First-principles data

Crystal  System  Theory  Remark  Saddle-point energy relative to the isolated reactants [eV]  Reaction barrier from the adsorbed state [eV]  Transition-state destabilization by the inhibitor (positive if raised), inhibited minus uninhibited surface at their respective best sites [eV]
a-SiO₂ slab with 4.1 surface OH per nm²  reaction O-H* + Ta(NMe2)5 → O-Ta(NMe2)4* + HNMe2 (Ta(NMe2)5 = pentakis(dimethylamido)tantalum) at a full inhibitor layer of bis(dimethylamino)dimethylsilane (bound by SiMe2(NMe2)2 + H* → SiC4H12N* + C2H7N; 2.1 per nm²), 1.45 nm² of surface per supercell  rev-vdW-DF2//r2SCAN+rVV10  not checked against measurements; an unconfirmed saddle; one patch of a glass that a learned potential made; the slab has a lower form  0.61  1.37  1.71